Calculated properties

Calculations on Mo<sub>4</sub>V<sub>3</sub>Ti<sub>2</sub> (space group P-3m1) with r2SCAN yield an E<sub>f</sub> of -0.1 eV/atom.
With r2SCAN, we obtain for Ni<sub>2</sub>B (space group Fm-3m) an E<sub>f</sub> of -0.2 eV/atom. Measurements on Ni2B (tetragonal, I4/mcm) find a formation enthalpy of -63.8 kJ/mol (298 K).